Q: What does LAK on r²SCAN geometries give for an O atom (bonded to 3 Ga; 3.71 Å from the defect) at an O vacancy holding one H (charge -1; as H on metal; the missing O was bonded to 1 In, 1 Ga and 2 Zn; nearest metals Ga at 1.7 Å, Zn at 1.9 Å, In at 2.4 Å, Zn at 2.5 Å and Ga at 3.5 Å) in a-InGaZnO4 (cooling rate 3 K/ps) (remark: such values missed their lab check; a learned potential made the glass; it may ionize in a larger cell; metals trap two of the electrons, and in HSE06 such forms are almost never as stable as charge +1)?
A: The ¹⁷O C_Q is 3.85 MHz.

Q: What does HSE06 on r²SCAN geometries give for an O atom (bonded to 1 In and 3 Zn; 3.43 Å from the defect) at an O vacancy (charge 0; the missing O was bonded to 1 In, 1 Ga and 2 Zn; nearest metals Ga at 1.7 Å, In at 1.8 Å, Zn at 1.9 Å, Zn at 2.8 Å and Zn at 2.9 Å) in amorphous In-Ga-Zn oxide (In:Ga:Zn = 5:1:6) (remark: such values missed their lab check; a learned potential made the glass; the sign means little, as η is near 1)?
A: The ¹⁷O C_Q is 3.58 MHz.

Q: What does r2SCAN meta-GGA give for an O atom (bonded to 1 In and 2 Ga at 1.85 to 2.15 Å) in amorphous InGaZnO_x (In/Ga/Zn molar ratio 1/3/2) (defect-free quenched configuration #3) (remark: such values missed their lab check; a learned potential made the glass)?
A: The ¹⁷O C_Q is 4.45 MHz and the quadrupole asymmetry parameter η is 0.69.

Q: What does LAK on r²SCAN geometries give for an O atom (bonded to 2 In and 1 Ga; 2.86 Å from the defect) at an O vacancy holding two H (charge 0; as two H on metals; the missing O was bonded to 1 In and 2 Ga; nearest metals Ga at 1.9 Å, Ga at 2.0 Å, In at 2.2 Å, In at 3.2 Å and Ga at 3.2 Å) in amorphous In-Ga-O with In:Ga = 1:1 (remark: such values missed their lab check; a learned potential made the glass)?
A: The ¹⁷O C_Q is 4.74 MHz.